According to r2SCAN+rVV10, Cl2 adsorbed on GaN(0001) with NH2 on 3/4 of the top Ga atoms and NH3 on the remaining 1/4 (non-dissociative adsorption, θ = 0.95 nm⁻²) (remark: the slab has an unscreened polarization field) has a deformation energy of the surface of 0.37 eV, a deformation energy of the adsorbate of 0.32 eV, an interaction energy of the deformed adsorbate and surface of -1.30 eV, a nonlocal dispersion term of the adsorption energy of -0.16 eV, a zero-point energy change on adsorption of 0.02 eV and a highest harmonic wavenumber of the adsorbate of 335 cm-1.
According to r2SCAN+rVV10, Mo(CO)6 adsorbed on bare monoclinic HfO2(001) (coverage 0.95 per nm², intact) (remark: the surface is metastable, as it has a lower form; a bond of the surface opens) has a deformation energy of the surface of 4.27 eV, a deformation energy of the adsorbate of 3.39 eV, an interaction energy of the deformed adsorbate and surface of -9.94 eV and a nonlocal dispersion term of the adsorption energy of -0.58 eV.
At the r2SCAN+rVV10 level, acetylacetone (enol) adsorbed on bare anatase TiO2(001) (non-dissociative adsorption, θ = 0.78 nm⁻²) (remark: the real surface's reconstruction is left out; the surface is metastable, as it has a lower form; at best metastable, as a reacted form is lower in r2SCAN+rVV10; a bond of the surface opens) shows a deformation energy of the surface of 1.58 eV, a deformation energy of the adsorbate of 2.28 eV, an interaction energy of the deformed adsorbate and surface of -6.22 eV and a nonlocal dispersion term of the adsorption energy of -0.42 eV.